Simulation summary

trigonal Tl4As2O7 (P-3m1, trigonal) by r2SCAN -> main component Vzz of the EFG tensor at As 17.2 ×10²¹ V/m², EFG asymmetry (As) 0.00, magnitude of CQ(As) 129 MHz, highest ν_NQR(As) 64.7 MHz
monoclinic CaCuV2O7 (P2/c, monoclinic) by r2SCAN -> magnetic moment 0.00 Bohr magnetons per atom
Co2Fe3Nb(PO4)6 (R3) by r2SCAN+U -> formation enthalpy -2.28 eV per atom
ScCu5Ga2 (P4/mmm) by r2SCAN -> bulk modulus B0 126 GPa
CaAu10Al2 (Fmmm) by r2SCAN -> ρλ product along the least favorable axis 19.3 ×10⁻¹⁶ Ω m²
monoclinic Mg3Pd2Pt2 (C2/m, monoclinic) by r2SCAN -> real relative permittivity (n² − k²) at 633 nm -7.0, absorptive part ε2 of the complex permittivity for 633 nm light 13
K3AgSn3Se8 (P4/nbm) by r2SCAN+rVV10 -> electron effective mass mn* (density of states) 0.70 m0, conduction band effective density of states Nc at 300 K 1.5e+19 cm^-3, energy difference between the first and second conduction bands 0.00 eV, hole effective mass 2.9 m0, valence band DOS mass 5.6 m0, VB effective density of states at 300 K 3.4e+20 cm^-3
monoclinic VN2F4 (P2/m, monoclinic) by r2SCAN+U+rVV10 -> magnetisation μ0M 0.11 T